Simulation summary

Fe<sub>2</sub>PdS<sub>4</sub> (space group C2/m, no. 12) by r2SCAN+rVV10 => crystallographic density D<sub>x</sub> 5.04 g/cm^3, decomposition energy ΔE<sub>d</sub> (compound minus competing phases) 110 meV per atom, cohesive energy 4.22 eV/atom, density of states at the Fermi level 0.49 per eV per atom
VS (space group Pnma, no. 62), non-spin-polarized by r2SCAN => crystallographic density D<sub>x</sub> 5.10 g/cm^3, cohesive energy 4.85 eV/atom, density of states at the Fermi level 0.896 per eV per atom [lab value: VS (hexagonal, P63/mmc): density = 4.89 g/cm³ (theoretical density)]
CaZnSnN2 (space group P4/nmm) by r2SCAN => crystallographic density D<sub>x</sub> 4.64 g/cm^3, decomposition energy ΔE<sub>d</sub> (compound minus competing phases) 246 meV per atom, cohesive energy 3.55 eV/atom, density of states at the Fermi level 0.41 per eV per atom
Y<sub>2</sub>ScBi<sub>2</sub>Te (space group P6<sub>3</sub>/mmc, no. 194) by r2SCAN => shear modulus 36 GPa, Young's modulus 89 GPa
Ba2Ta4Se3S5 (space group Pm) by r2SCAN+rVV10 => computed band-gap energy 0.6 eV
Ir<sub>2</sub>WTe<sub>6</sub> (space group C2/c, no. 15) by r2SCAN+rVV10 => crystallographic density D<sub>x</sub> 9.28 g/cm^3, decomposition energy ΔE<sub>d</sub> (compound minus competing phases) 49 meV per atom, cohesive energy 4.51 eV/atom
Pt<sub>2</sub>MoO<sub>7</sub> (space group P2<sub>1</sub>/c, no. 14) by r2SCAN => crystallographic density D<sub>x</sub> 8.99 g/cm^3, decomposition energy ΔE<sub>d</sub> (compound minus competing phases) 88 meV per atom, cohesive energy 4.78 eV/atom
Y2ScO3N (space group R3m), (11-20) surface by r2SCAN => specific surface energy 1.6 J/m2
GaTi<sub>4</sub>O<sub>8</sub> (space group Cm, no. 8) by r2SCAN+U => volume 12 A^3/atom
InWN<sub>3</sub> (space group Pbca, no. 61) by r2SCAN => net spin moment 0.0 μB/atom
MgVO<sub>2</sub> (space group Fd-3m, no. 227) by HSE06 => computed band-gap energy 3.1 eV
Ca(BrO<sub>3</sub>)<sub>2</sub>(100) slab (space group Fdd2, no. 43) by r2SCAN => specific surface energy 0.3 J/m2
Cu<sub>5</sub>MgCo<sub>12</sub>O<sub>24</sub> (space group I-4m2, no. 119) by r2SCAN+U (remark: the magnetic order is undecided) => net spin moment 0.0 μB/atom
Au<sub>5</sub>Ge<sub>3</sub>F (space group P2<sub>1</sub>/m, no. 11) by r2SCAN => crystallographic density D<sub>x</sub> 11.86 g/cm^3, decomposition energy ΔE<sub>d</sub> (compound minus competing phases) 67 meV per atom, cohesive energy 3.59 eV/atom, density of states at the Fermi level 0.23 per eV per atom
TlBaF5 (space group P212121), gap: HSE06, wavelength: 589, thickness: 500 by an independent-particle absorption spectrum (r2SCAN+rVV10, shifted to HSE06's gap) => computed energy of the absorption threshold above the fundamental gap 0.10 eV, n at 589 nm 1.69, double refraction for 589 nm light 0.056
GaNbSbO5 (space group P-1) by r2SCAN+rVV10 => formation energy -2.2 eV/atom
Nb<sub>4</sub>CrC<sub>4</sub> (space group I4/m, no. 87) by r2SCAN => shear modulus 148 GPa, Young's modulus 359 GPa
W2NiCu (space group I4/mmm) by r2SCAN => net spin moment 0.0 μB/atom
MgCuZn3 (space group Cm) by r2SCAN => net spin moment 0.0 μB/atom
RbTiTe<sub>2</sub> (space group C2/c, no. 15) by r2SCAN => computed direct band gap 0.99 eV, computed E<sub>g</sub> (with SOC) 0.89 eV
Pt<sub>2</sub>SiAs (space group P2<sub>1</sub>/m, no. 11) by r2SCAN => occupied Pt d-band center -4.32 eV
Sr2Ga4Al2O11 (space group R-3c) by r2SCANh => net spin moment 0.0 μB/atom
Sc<sub>2</sub>V<sub>5</sub>Fe<sub>4</sub>Ni<sub>2</sub>Sb<sub>7</sub> (space group I-4m2, no. 119) by PBEsol => crystallographic density D<sub>x</sub> 7.53 g/cm^3, decomposition energy ΔE<sub>d</sub> (compound minus competing phases) 64 meV per atom, density of states at the Fermi level 0.52 per eV per atom
Fe<sub>7</sub>CoB<sub>16</sub> (space group Pm, no. 6) by r2SCAN => shear modulus 237 GPa, Young's modulus 571 GPa